{"formula": "orthorhombic WHfTaC3", "sg": "Imm2", "xc": "HSEsol", "theoretical bandgap [eV]": 0.00}
{"formula": "MgSe", "sg": "P3m1", "xc": "PBEsol", "remark": "without LO-TO splitting", "highest Γ-point phonon frequency [cm-1]": 324}